{"compound": "HfTiSi2", "space_group": "C2", "method": "WC", "electronic density of states near the Fermi level (within about 0.4 eV) [states/eV per atom]": 0.398}
{"compound": "NiMnSe₂O₈", "space_group": "No. 164", "method": "DFT (r2SCAN)", "remark": "not the ground state", "maximum local spin moment [Bohr magnetons]": 4.526}
{"compound": "Mo₃TaSe₄Te₄", "space_group": "No. 1", "system": "Teᵢ× center, 24-atom cell, from the pure elements", "method": "rVV10", "remark": "doubtful: the cells may differ in a second way, such as a distortion that only some of them made, so their differences needn't come from the stated change", "formation energy [eV]": 2.61}
{"compound": "Zn₄Ag", "space_group": "No. 87", "system": "(110)-oriented surface, 4.3 Å film", "method": "DFT (PBEsol)", "remark": "doubtful", "electronic density of states near the Fermi level (within about 0.2 eV) [states/eV per atom]": 0.395}